With rVV10, we obtain for ZnSn₃O₄ in I4mm a hole effective mass (harmonic mean over directions) of 1.285 m₀.